Formula & System & Theory & ⁶⁹Ga nuclear quadrupole coupling eQV_zz/h [MHz] & Local spin population from Voronoi analysis [electrons] \\
\hline
GaN & iron at an interstitial site (Fe$_{i}$), charge +1, spin 3/2, about C3v symmetry, nucleus: Ga with 4 N at 1.94 to 1.95 Å, 4.04 Å from the atom with the most spin, mean of 3 alike & r2SCAN on HSE06 geometries & 6.05 & 0.011 \\